crystal  case  functional  isotropic ¹⁷O hyperfine coupling a [MHz]  axial ¹⁷O hyperfine coupling b (A∥ = a + 2b) [MHz]  net spin on the atom (in its Voronoi cell) [electrons]
monoclinic hafnium dioxide  complex formed by a carbon-on-oxygen substitution and an indium-on-hafnium substitution (C_O–In_Hf), charge 0, spin 1/2, on the O site with 3 Hf at a mean 2.08 Å, about C1 symmetry, nucleus: O with 3 Hf at 2.13 to 2.18 Å and 1 In at 2.42 Å, 2.87 Å from the atom with the most spin  PBEsol on HSE06 geometries  -4.65  -3.03  0.021